Computed values

We ran r2SCAN meta-GGA on an O atom (bonded to 1 In, 1 Ga and 2 Zn; 3.74 Å from the defect) at interstitial H (charge +1; as a hydroxyl; nearest metals Ga at 2.4 Å, In at 2.7 Å, Ga at 2.8 Å, Zn at 2.9 Å and Ga at 2.9 Å) in a-InGaZnO₄ at a low density of 5.53 g/cm³ (remark: such values missed their lab check; a learned potential made the glass) and found that its ¹⁷O quadrupole coupling constant (C_Q) is 1.13 MHz and its asymmetry parameter of the nuclear quadrupole interaction is 0.37.